Calculated properties

Q: What does RPBE on rescaled r2SCAN geometries give for S trapped at a vacancy of Si in Ni3Si (space group Pm-3m) (S next to 12 Ni, including the vacancy's formation, S taken from S2 gas, removed Si referred to the pure element) (remark: not checked against measurements)?
A: The E_sol (no ZPE) is 2.03 eV and the impurity solution energy after r2SCAN zero-point correction is 2.03 eV.

Task: estimate the PBEsol result for Si at the bcc W Σ11 (113)[1-10] symmetric tilt boundary (area per solute atom of 1.00 nm²) (remark: the same calculation in r2SCAN missed its lab check).
Answer: solute segregation energy to the lowest-energy site from a substitutional site in bulk W (negative if bound) -1.71 eV

Task: estimate the result of a mean-field microkinetic model on optB88-vdW//rev-vdW-DF2 (worse than guessing on published processes) for thermal ALD of Ru on Ru(0001) from RuH2(PF3)4, then H2 (doses: 10 Pa for 2 s then 100 Pa for 10 s, with 5 s purges) (remark: this model missed its lab check; no growth of Ru; that may be false, as this functional puts deposition too far uphill).
Answer: net number of Ru atoms deposited per unit area per cycle at 300 °C 0.10 atoms/nm²

Q: What does LAK on r2SCAN geometries give for an O atom (bonded to 3 Ga at 1.80 to 1.89 Å) in amorphous oxide of In and Ga in the atomic ratio 1:5 (pristine, quenched model 8) (remark: such values missed their lab check; a learned potential made the glass)?
A: The NQCC C_Q for ¹⁷O is 4.15 MHz.

Q: What does PBEsol on r2SCAN+rVV10 geometries give for a vacuum-separated Hf0.5Zr0.5O2 (101) slab containing 12 cation planes and constructed from the non-centrosymmetric orthorhombic structure (space group Pca2_1) (polar c axis, alternating Hf/Zr planes, 1 × (F⁻ added to the positive face, O → F on the negative face) per 37 Å² surface cell) (remark: not checked against measurements; the bare film is only metastable)?
A: The ΔE per added surface charge pair vs. the bare slab (HF consumed, H2O released, ΔE < 0 is favorable) is -4.353 eV.

Q: What does HSE06 on r2SCAN geometries give for a Ga atom (bonded to 4 O; 3.92 Å from the defect) at an O vacancy (charge 0; the missing O was bonded to 4 Zn; nearest metals Zn at 1.6 Å, Zn at 1.8 Å, Zn at 1.8 Å, Zn at 2.9 Å and Zn at 3.1 Å) in amorphous In-Ga-Zn-O (In:Ga:Zn = 1:3:6) (remark: such values missed their lab check; a learned potential made the glass; the sign means little, as η is near 1)?
A: The C_Q (e²qQ/h) of ⁷¹Ga is -9.9 MHz.

Task: estimate the r2SCAN+rVV10 result for the band of the O-H stretch of weakly hydrogen-bonded OH bonded to Si (one mode per cell) at the reacting site after the step O-HfCl3* + H2Se → O-HfCl2(SeH)* + HCl (earlier: HfCl4 binds at O-H and loses Cl as HCl) on α-cristobalite SiO2(101) with 4.9 single silanols per nm² (1.6 nm² cell) (remark: such values missed their lab check in r2SCAN+rVV10; the product may have lower forms).
Answer: harmonic vibrational frequency 3404 cm-1 and harmonic vibrational frequency upon H-to-D isotopic substitution 2482 cm-1

Task: estimate the HSE06 result for the (Li_Zn + W_In) complex in IGZO (InGaZnO4) (space group #10) (Ga and Zn ordered in rows, charge 0, spin 1, on the In site with 6 O at a mean 2.19 Å, about C1 symmetry, nucleus: Zn with 4 O at 1.96 to 2.03 Å, 3.55 Å from the atom with the most spin) (remark: sensitive to the k-mesh; the isotropic part lacks core polarization).
Answer: a_iso(⁶⁷Zn) 3.08 MHz and ⁶⁷Zn anisotropic hyperfine constant b (A∥ = a + 2b) 0.18 MHz